Simulation summary

SrHf₄(AsO₄)₆ (R3̄, rhombohedral)
functional: r2SCAN
ab-plane hole mass: 35 m₀
effective mass of holes in the c direction: 21 m₀